Simulation summary

CaCu3Zn2 in Cmmm, -3% biaxial strain in the (010) plane by PET-MAD-S 1.6 (machine-learned potential) -> energy relative to the unstrained cell 12.56 meV/atom, mean in-plane stress, positive in tension -4.476 GPa
zinc-blende SiGe in F-43m, #216, -1% isotropic strain within the (001) plane by GFN1-xTB (tight binding) -> energy relative to the unstrained cell 1.701 meV/atom, mean in-plane stress, positive in tension -1.192 GPa
Co₂PtAl in Pmmm, #47, +1.6% isotropic strain within the (100) plane by MACE-MPA-0 (machine-learned potential) -> energy relative to the unstrained cell 8.220 meV/atom, mean in-plane stress, positive in tension 6.301 GPa
SnGe₇Si₂ in R3m, #160, +2% biaxial (0001) strain at constant perpendicular cell length by PET-MAD-S 1.6 (machine-learned potential) -> energy relative to the unstrained cell 8.529 meV/atom, mean in-plane stress, positive in tension 2.791 GPa
Fe₄GeSi₃ in R3, #146, -2% isotropic strain within the (0001) plane by DFT (PBEsol) -> energy relative to the unstrained cell 13.94 meV/atom, mean in-plane stress, positive in tension -10.04 GPa
Pt₂Ni₃Cu₅ in C2/m, #12, ε_[100] = -3%, uniaxial by DFT (PBE) -> energy relative to the unstrained cell 7.798 meV/atom, uniaxial stress, positive in tension -6.475 GPa
CaZn2 in P6/mmm, +1% biaxial strain in the (0001) plane by DFT (r2SCAN) (remark: doubtful) -> energy relative to the unstrained cell 0.969 meV/atom
InGaAs₂ in Cm, #8, under uniaxial strain of +2.4% in the [010] direction, other dimensions fixed by PET-OMat-S+D3(BJ) (machine-learned potential) -> energy relative to the unstrained cell 4.744 meV/atom, uniaxial stress, positive in tension 2.384 GPa
In5AlP5As in P3m1, +2.4% uniaxial strain along [1-100], other dimensions held by GFN1-xTB (tight binding) -> energy relative to the unstrained cell 4.488 meV/atom, uniaxial stress, positive in tension 2.307 GPa
Mg2InAl3O8 in R-3m, -1.5% biaxial strain in the (10-10) plane by DFT (PBEsol) -> energy relative to the unstrained cell 5.335 meV/atom, mean in-plane stress, positive in tension -5.281 GPa
zinc silicon nitride (ZnSiN₂) in R-3m, #166, -1% isotropic strain within the (0001) plane by DFT (PBEsol) -> energy relative to the unstrained cell 3.316 meV/atom, mean in-plane stress, positive in tension -6.332 GPa
CdPO₃ in R3, #146, ε_[0001] = +2.4%, uniaxial by DFT (PBEsol) -> energy relative to the unstrained cell 0.964 meV/atom, uniaxial stress, positive in tension 0.875 GPa
MgZnSe2 in P3m1, -1.6% biaxial strain in the (0001) plane by PBEsol+D3(BJ) -> energy relative to the unstrained cell 3.574 meV/atom, mean in-plane stress, positive in tension -1.531 GPa
wurtzite indium nitride, applied [11-20]–[0001] shear of +0.75% by GFN1-xTB (tight binding) -> energy relative to the unstrained cell 0.070 meV/atom, shear stress 0.173 GPa
CuIn2Te4 in I-4, +1% biaxial strain in the (100) plane by MACE-MPA-0 (machine-learned potential) -> energy relative to the unstrained cell 0.530 meV/atom, mean in-plane stress, positive in tension 0.249 GPa
In3AlO6 in R3, -1.6% biaxial strain in the (0001) plane by DFT (LDA) (remark: doubtful) -> energy relative to the unstrained cell 7.564 meV/atom
Ca₂In₂O₅ in Ima2, #46, -0.5% isotropic strain within the (001) plane by MACE-MPA-0 (machine-learned potential) -> energy relative to the unstrained cell 0.466 meV/atom, mean in-plane stress, positive in tension -1.023 GPa
TiAl in P-6m2, -0.8% biaxial strain in the (11-20) plane by PET-OMat-S (machine-learned potential) -> energy relative to the unstrained cell 1.583 meV/atom, mean in-plane stress, positive in tension -1.613 GPa
Ta₂WC₃ in C2/m, #12, -1% isotropic strain within the (001) plane by PET-OMAD-S (machine-learned potential) -> energy relative to the unstrained cell 3.527 meV/atom, mean in-plane stress, positive in tension -5.279 GPa
SrIn₂As₂ in P6₃/mmc, #194, under uniaxial strain of -3.6% in the [11-20] direction, other dimensions fixed by MACE-MPA-0 (machine-learned potential) -> energy relative to the unstrained cell 9.715 meV/atom, uniaxial stress, positive in tension -3.036 GPa
tetragonal perovskite PTO, ε_[110] = +0.75%, uniaxial by revPBE -> energy relative to the unstrained cell 0.405 meV/atom, uniaxial stress, positive in tension 1.225 GPa
cesium strontium bromide (CsSrBr₃) in Pnma, #62, ε_[010] = -2.25%, uniaxial by PET-OMAD-S (machine-learned potential) -> energy relative to the unstrained cell 1.519 meV/atom, uniaxial stress, positive in tension -0.553 GPa
In5AlP6 in P-4m2, -1.2% uniaxial strain along [001] by MACE-MPA-0 (machine-learned potential) -> energy relative to the unstrained cell 0.593 meV/atom, uniaxial stress, positive in tension -0.611 GPa
Ga₃AsSb₂ in Imm2, #44, ε_[010] = -0.5%, uniaxial by PET-OMAD-S (machine-learned potential) -> energy relative to the unstrained cell 0.167 meV/atom, uniaxial stress, positive in tension -0.410 GPa